Calculated properties

With DD-PBE0 on HSE06 geometries, we obtain for Ca on Zr's site next to Cl on O's site in monoclinic ZrO2 (space group P21/c) (charge -2, spin 1/2, on the O site with 3 Zr at a mean 2.09 Å, about C1 symmetry, nucleus: Zr with 6 O at 2.05 to 2.29 Å and 1 Cl at 2.47 Å, with the most spin) (remark: not checked against measurements) a quadrupole interaction constant eQV_zz/h for zirconium-91 of 29.1 MHz.